Q: What does HSE06 at r²SCAN's lattice give for the H_i–V_Si complex in zincblende Si0.5Ge0.5 (ordered alloy phase, net charge +1, trigonal (C3v) defect symmetry) (remark: the cell may be too small)?
A: The H–Ge bond length at the defect (64-site supercell, single k-point) is 1.538 angstrom.